{"compound": "TaSbO3", "space_group": "#12", "method": "r2SCAN+D4", "average volume per atom [A^3/atom]": 18}
{"compound": "Mn3Ni3SbAs2", "space_group": "#156", "method": "r²SCAN", "average volume per atom [A^3/atom]": 15}
{"compound": "Li6AlP3", "space_group": "#119", "method": "LAK", "average volume per atom [A^3/atom]": 15}
{"compound": "PbGeF6", "space_group": "R-3", "method": "r²SCAN", "average volume per atom [A^3/atom]": 13}